Simulation summary

According to MACE-MPA-0 (machine-learned potential), Zr$_{2}$SiGe (#47) has a formation energy from the elements of -0.58 eV atom⁻¹.
According to optB88-vdW, Ge$_{2}$SSe (#31) has a formation energy from the elements of -0.39 eV atom⁻¹.
At the PBEsol+D3(BJ) level, LiAuTe (lithium gold telluride) (#63) (remark: doubtful: it includes the strain energy of another functional's geometry) shows a formation energy from the elements of -0.39 eV atom⁻¹.
According to rSCAN, Heusler AlAu$_{2}$Mn (remark: doubtful: it includes the strain energy of another functional's geometry) has a formation energy from the elements of -0.38 eV atom⁻¹.
At the r2SCAN+rVV10 level, Ga$_{4}$N$_{3}$As (#156) (remark: doubtful: it includes the strain energy of another functional's geometry) shows a formation energy from the elements of -0.38 eV atom⁻¹.
At the GGA-PBE level, Ca$_{4}$Sc$_{2}$Mn$_{2}$O$_{11}$ (calcium scandium manganese oxide) (#123) (remark: not the ground state) shows a formation energy from the elements of -2.60 eV atom⁻¹.
According to MACE-MPA-0 (machine-learned potential), V$_{6}$RuGe (vanadium ruthenium germanide) (#200) has a formation energy from the elements of -0.31 eV atom⁻¹.
Experimentally, FeO (Fm-3m) has a formation enthalpy of -272 kJ/mol. At the GGA-PBE level, FeO (Fm-3m) (started as R-3m) shows a formation energy from the elements of -0.87 eV atom⁻¹.